Within RPBE, the (114) surface plane of tetragonal In2 Sb1 Ti5 in I4/mmm is found to have a DFT-RPBE adsorption energy E_ads of H of -1.13 eV, an OH adsorption energy (RPBE) of -2.242 eV and an E_ads(H) − E_ads(OH) (RPBE) of 1.12 eV. The (110) surface of ThCu4Zn2 in I4/mmm was studied in RPBE, where its DFT-RPBE adsorption energy E_ads of H equals -0.406 eV, its CO adsorption energy (RPBE) equals -1.37 eV and its E_ads(H) − E_ads(CO) (RPBE) equals 0.96 eV. The (0001) surface plane of D019 Ni3In was studied in RPBE, where its DFT-RPBE adsorption energy E_ads of H equals -0.66 eV. The (001) surface plane of orthorhombic Ba3 O8 Ti3 in Cmcm (slab: large) was studied in RPBE, where its DFT-RPBE adsorption energy E_ads of H equals -0.41 eV. Within RPBE, the (100) surface plane of monoclinic B3 Ir2 Mg4 in C2/m is found to have a DFT-RPBE adsorption energy E_ads of H of -0.66 eV, a DFT-RPBE adsorption energy E_ads of O of -1.44 eV and a difference in energy of adsorption (H minus O) at the GGA-RPBE level of 0.78 eV. The (0001) surface plane of hexagonal Al1 N1 Ti2 in P6_3/mmc (slab: large) was studied in RPBE, where its DFT-RPBE adsorption energy E_ads of H equals -1.245 eV. Within RPBE, the (110) surface plane of cubic Cu3 La1 O4 in Pm-3n is found to have a DFT-RPBE adsorption energy E_ads of H of -1.06 eV, a DFT-RPBE adsorption energy E_ads of Cl of -0.15 eV and a difference in energy of adsorption (H minus Cl) at the GGA-RPBE level of -0.91 eV. Within RPBE, the (100) surface plane of cubic Hg3 Mg1 S4 in P-43m is found to have a DFT-RPBE adsorption energy E_ads of H of 0.93 eV.